Calculated properties

GGA-PBE gives orthorhombic Sm5Fe2Bi6 (No. 55) a volume per atom of 30 Å³ per atom.